DFT results

* 4H-SiC [P63mc, #186], Os_Si defect, global-minimum configuration found for each charge state: DD-r²SCAN (remark: not checked against measurements) (0/−1) thermodynamic transition level above the valence band edge 2.94 eV, pressure coefficient of the energy separation from the VBM up to the (0/-1) level 5 meV/GPa, rate of change with pressure of EC − ET for the (0/-1) level -2 meV/GPa
* HfSiO4 [I41/amd, #141], V_Si-V_O, global-minimum configuration found for each charge state: DFT-r2SCAN (remark: not checked against measurements) (−2/−3) thermodynamic transition level above the valence band edge 5.20 eV, pressure coefficient of the energy separation from the VBM up to the (-2/-3) level 15 meV/GPa, rate of change with pressure of EC − ET for the (-2/-3) level 10 meV/GPa
* Rh(C2H4)2Cp adsorbed on Rh(111) precovered with 12.7 H per nm², A = 1.57 nm²: rev-vdW-DF2 shortest C-Rh distance (adsorbate C, surface Rh) 2.22 Å, d_max(Rh-C) within the adsorbate 2.47 Å, maximum C–C bond distance in the adsorbate 1.47 Å
* gas-phase ion-pair formation e⁻ + TiCpBr2 → TiBr2⁺ + Cp⁻ + e⁻: PBE0-D3(BJ)//ωB97X-D3(BJ) (remark: not checked against measurements) reaction threshold energy from thermochemistry at 0 K 10.22 eV
* dissociation of adsorbed SiH3I into adsorbed SiH2I and H on Cu(111): RPBE//rev-vdW-DF2 transition-state energy relative to the gas-phase reactant 0.38 eV
* gaseous Ti(C14H24N)(C7H7) (C14H24N has SMILES Cc1c(C(C)(C)C)[n-]c(C(C)(C)C)c1C, C7H7 has SMILES C1=CC=C[CH-]C=C1), from the crystal with space group P212121, 4 formula units per primitive cell, hypothetical packing copied from the Zr analogue: rev-vdW-DF2 dipole moment μ 2.75 D, average Ti–N bond length 2.189 Å, average Ti–C bond length 2.263 Å
* isolated neutral Cl–Ta atom pair, lowest-energy state found, zero impact parameter, as a function of c.m. collision energy: scalar-relativistic PBE0 (remark: not checked against measurements; lacks spin-orbit coupling, which matters here) classical turning point at 1 eV 1.709 Å, classical turning point at 3 eV 1.652 Å, classical turning point at 10 eV 1.518 Å, classical turning point at 30 eV 1.323 Å, classical turning point at 100 eV 1.060 Å
* slab model of the monoclinic ZrO2 (100) surface (P21/c, free-standing, 6 cation layers), H2O coverage of 2 per 28 Å² on each side: r²SCAN+rVV10 (remark: not checked against measurements; sensitive to the arrangement of H; the k-mesh can miss a band edge) electron affinity from the bulk CBM, averaged over both surfaces 2.64 eV
* C dangling bond back-bonded to three Si atoms near the interface of SiO2 on the polar faces of 4H-SiC (model 4), 0.8 Å into the 4H-SiC from interface 2, the C face, (000-1), of 4H-SiC against SiO2, total charge 0, reaction: C• + H2 → C-H + H: DFT-r2SCAN (remark: one path at one site in one model; the reactants have a lower arrangement; the same calculation in HSE06 missed its lab check) initial-state energy relative to the isolated neutral dangling bond and gas-phase H2 0.88 eV
* the gas-phase reaction [AlCl2(NEtMe)]2 → 2 AlCl2(NEtMe): a collision-limit estimate on PBE0-D3(BJ) (remark: not checked against measurements) upper limit of log10 k∞ (k∞ in s⁻¹) at 200 °C -9.2, upper limit of log10 k∞ (k∞ in s⁻¹) at 300 °C -3.9, upper limit of log10 k∞ (k∞ in s⁻¹) at 400 °C -0.2
* amorphous In-Ga oxide (In:Ga = 2:1), O atom (bonded to 1 In and 2 Ga; 2.46 Å from the defect) at interstitial H (charge -1; as H on metal; nearest metals Ga at 1.5 Å, Ga at 2.6 Å, Ga at 2.9 Å, In at 2.9 Å and In at 3.3 Å): LAK on r²SCAN geometries (remark: such values missed their lab check; a learned potential made the glass; usually not the lowest form at this charge; includes a lasting rearrangement of the glass) C_Q (e²qQ/h) of ¹⁷O 5.53 MHz
* the Σ3 (77-2)/(1 1 10)[1-10] asymmetric tilt grain boundary in bcc Ta: DFT-r2SCAN (remark: not checked against measurements) separation work 4.53 J/m²
* bulk solid YF3 [Pnma], etch reaction YF3(s) + 2 Hhfac(g) → YF(hfac)2(g) + 2 HF(g): ωB97M-V//r²SCAN+rVV10 (remark: only r2SCAN+rVV10 has a lab check's verdict) ΔE_overall per atom removed 3.35 eV
* a-InGaZnO (In:Ga:Zn = 1:3:6) with one O atom replaced by Cl, original O-site coordination: 1 Ga + 3 Zn at 1.84, 1.99, 2.01 and 2.07 Å, respectively: HSE06 (relaxed in HSE06) (remark: a learned potential made the glass; not checked against measurements; one site in one model) reaction energy for filling the oxygen vacancy with ½Cl2 (charge state 0 → +1, Fermi level at the CBM, negative if favorable) -1.98 eV, reaction energy for filling the oxygen vacancy with ½Cl2 (charge state +2 → +1, Fermi level at the CBM, negative if favorable) -2.20 eV
* removal of one chlorine atom from an isolated PFCl2 molecule to leave PFCl: CCSD(T)//ωB97X-D3(BJ) (remark: not checked against measurements) BDE at 0 K 3.44 eV
* electron-induced dipolar dissociation of gaseous SiCl2(AsH3) into Cl⁻ and SiCl(AsH3)⁺: CCSD(T)//ωB97X-D3(BJ) (remark: not checked against measurements) reaction threshold energy from thermochemistry at 0 K 7.18 eV
* aqueous [SiO(C3H4O3)(OH)2]²⁻ ion, tetrahedral, singlet, ligand bound by 1 alcohol O; ligand, in any protonation state: L-lactate: ωB97M-V/SMD//B3LYP-D4 with no outer waters HOMO energy level (E_HOMO) -9.223 eV, LUMO energy (may be a diffuse state) 0.943 eV, continuum solvation energy -851.7 kJ/mol, dipole moment relative to the centre of mass 7.76 D
* α-phase Al2O3(0001) surface after hydroxylation, with an areal density of bridging OH of 15.3 nm⁻², reaction OH* + aniline → NHPh* + H2O (surface group's replacement), surface supercell of 1.37 nm²: r²SCAN+rVV10 (remark: the product isn't quite the equation's) Al-N internuclear distance across the new bond in the optimized product structure 1.83 Å
* the gas-phase ligand exchange ZnCl2 + Al(C2H5)3 → Zn(C2H5)Cl + Al(C2H5)2Cl: ωB97M-V//ωB97X-D3(BJ) (remark: not checked against measurements) enthalpy of reaction at 298 K -49.4 kJ/mol, Gibbs free energy of reaction at 100 °C and 1 bar -57.1 kJ/mol, Gibbs free energy of reaction at 200 °C and 1 bar -59.5 kJ/mol, Gibbs free energy of reaction at 300 °C and 1 bar -61.9 kJ/mol, Gibbs free energy of reaction at 400 °C and 1 bar -64.4 kJ/mol
* ZrN [Fm-3m, #225], random distribution of H on the N sublattice, mean over directions with stationary atoms, defect-to-lattice-site ratio 12.0:100, or 24% of the nitrogen positions: r²SCAN + Kubo-Greenwood on PBEsol geometries (remark: not checked against measurements) ρ_res 154 micro-ohm cm, ratio of residual resistivity ρ0 to defect content 13 μΩ cm per % of sites
* beta-Si3N4, Rh_i defect, net spin moment: 1 μB for charge 0, 0 μB for charge -1: r²SCAN + one-dimensional multiphonon theory with HSE06 coupling (remark: the carrier changes its orbital on the way; from an extrapolated curve; other routes probably dominate; such values missed their lab check badly, and real capture can be far faster) direct multiphonon hole capture cross-section at room temperature, charge state -1 8.3e-22 cm²
* second intermediate in the aqueous cleavage of the Si-Ge bond of SiH2(GeH3)-GeH3 (a cluster model of SiGe) by F⁻ with NH4⁺, 3 further explicit waters, etchant at 1 mol/L, its parts already together, direct path with no adduct; at this point: with the bond broken and a new group on the center: ωB97M-V/SMD//B3LYP-D4 intrinsic atomic orbital (IAO) charge on the Si center 0.93 e, leaving-germanium IAO charge -0.41 e
* InGaZnO4 (amorphous), O atom (bonded to 2 In and 1 Zn at 1.92 to 2.11 Å), sample 1, generated by quenching, no defect introduced: r²SCAN with semicore states (remark: such values missed their lab check; a learned potential made the glass) C_Q (e²qQ/h) of ¹⁷O 3.34 MHz
* wurtzite Al0.67Sc0.33N(0001) thin-film capacitor with its top and bottom Al(111) electrodes shorted together, monodomain layer 6 cation planes thick, lower-fraction cation ordered into zigzag chains, abrupt junctions, fcc Al strained to be commensurate with the layer, plane index rising toward the interface P points to: r²SCAN+rVV10 (remark: not checked against measurements; an electrode reconstructed) Bader charge averaged over the cations in cation plane 1 2.22 e, Bader charge averaged over the cations in cation plane 2 2.23 e, Bader charge averaged over the cations in cation plane 3 2.22 e, Bader charge averaged over the cations in cation plane 4 2.23 e, Bader charge averaged over the cations in cation plane 5 2.23 e, Bader charge averaged over the cations in cation plane 6 2.05 e